Calculated properties

Na2TaNbO6 (#83) / DFT (LDA) (remark: doubtful: the cell and its end members may not have kept one structure) / energy of mixing ΔE_mix (reference states: NaNbO3 and NaTaO3, both in space group P4/mbm) 0.401 meV per atom
(100)-oriented Sc3AlN4 surface (#139), film 6.6 angstroms in thickness / DFT-r2SCAN (remark: doubtful: it includes the strain energy of another functional's geometry) / surface formation energy 1.23 J m⁻²